DFT results

formula & space group & case & method & remark & cubic forces at classical thermal displacements percent of harmonic & four phonon percent of heat carrying phonons scattering & tunnelling percent of conductivity \\
\hline
CaZrGeO$_{5}$ & P$\bar{1}$ & at 300 K & r2SCAN & - & 15 & 13 & 20 \\
distorted infinite-layer CaFeO$_{2}$ & - & at 600 K & r2SCAN+U & - & 25 & 11 & 15 \\
Ti$_{5}$Te$_{4}$ & I4/m & at 600 K & r2SCAN & These force constants put the top of the spectrum at 262 cm⁻¹, where frozen waves give 276, so the fit is doubtful & 27 & 10 & 12 \\
rhombohedral YOF & - & at 600 K & r2SCAN & - & 21 & 10 & 15 \\
Cu2FeGeS4 & I-42m & at 600 K & r2SCAN & - & 29 & 23 & 5 \\
Hf2N2Se & P63/mmc & at 300 K & r2SCAN & - & 13 & 6 & 1 \\
BaSr$_{2}$CaSb$_{2}$O & I4mm & at 300 K & r2SCAN+rVV10 & - & 17 & 10 & 5 \\
ordered Ga$_{0.5}$Al$_{0.5}$P & P$\bar{4}$m2 & at 300 K & r2SCAN & - & 15 & 6 & 0.00 \\